First-principles data

With LDA, we obtain for hexagonal Si<sub>3</sub>Sb<sub>4</sub> (P6<sub>3</sub>/m, #176) a formation energy of 0.41 eV per atom.
Calculations on tetragonal MgSc<sub>2</sub>Rh (P4mm, #99) (pressurized to 6 GPa) with revTPSS (remark: doubtful: the cell isn't fully relaxed) yield a net magnetic moment of 0.00 μB per atom.
Calculations on In2Al3P5 (I-4m2) (at 1 GPa) with r²SCAN (remark: without LO-TO splitting) yield a highest zone-center phonon frequency of 463 cm⁻¹.
Calculations on rhombohedral In<sub>3</sub>AlSbAs<sub>3</sub> (R3m, #160) with optB86b-vdW (remark: doubtful: it includes the strain energy of another functional's geometry) yield a formation energy of -0.19 eV per atom.
Calculations on monoclinic Pb<sub>5</sub>SnS<sub>2</sub>Te<sub>4</sub> (Pm, #6) ((100) biaxial strain, ε = -2.4%) with optB88-vdW yield a theoretical smallest direct gap of 0.477 eV.
Calculations on GaAl2Sb3 (P3m1) (at 8 GPa) with LDA yield a volume of 25.2 Å³ per atom.
Calculations on BiSAt (P21/m) (+4.5% uniaxial strain along [100]) with HSE06+D3(BJ) yield a theoretical smallest direct gap of 1.980 eV.
Calculations on Ba2YO4 (I4/mmm) with PBEsol yield a shear modulus (Hill average) of 42.66 GPa, a Young's modulus (Hill average) of 110.1 GPa, an elastic constant C11 of 157.3 GPa, an elastic constant C12 of 40.98 GPa, an elastic constant C13 of 56.70 GPa and an elastic constant C33 of 168.3 GPa.
With LDA, we obtain for orthorhombic AlBNP (Pmc2<sub>1</sub>, #26) a theoretical smallest direct gap of 1.028 eV.
Calculations on monoclinic InSbS<sub>4</sub> (P2/m, #10) with HSE06+D3 yield a theoretical smallest direct gap of 1.623 eV.
Experiment gives WTe2 (1T', 6-layer polytype) a band gap of 0.06 eV (quantum spin Hall monolayer on bilayer graphene/6H-SiC, ARPES). With LMBJ, we obtain for 2H-tungsten(IV) telluride (P6<sub>3</sub>/mmc, #194) (under uniaxial strain of -1.6% in the [0001] direction) a theoretical band gap of 0.92 eV.
With rVV10, we obtain for monoclinic Pd<sub>2</sub>GeO<sub>6</sub> (C2/m, #12) a bulk modulus of 79 GPa.